According to rev-vdW-DF2, methanol on clean Pd(111) (coverage 0.95 per nm², intact) has a shortest bond from adsorbate O to surface Pd of 2.32 Å.